Computed values

compound & symmetry & case & method & remark & result \\
\hline
intermetallic ScTiAl6 & No. 123 & neutral scandium on the aluminum site (next to 8 Al and 4 Ti), 32-atom cell, chemical potentials of the pure elements & HSE06 hybrid DFT & doubtful: it includes the strain energy of another functional's geometry & E_f 0.44 eV \\
Co4PtPdFe4Mn2 & No. 12 & - & DFT (PBEsol) & - & formation energy from the elements 0.01 eV/atom \\
lanthanum gold germanide LaAuGe2 & No. 11 & - & r2SCAN meta-GGA & - & cell volume per atom 22.2 Å³ per atom \\
intermetallic LaCoZn & No. 189 & (10-10) facet, slab thickness = 12.1 Å & optPBE-vdW & - & near-Fermi-level density of states (DOS, window half-width ≈ 0.2 eV) 0.590 states/eV per atom \\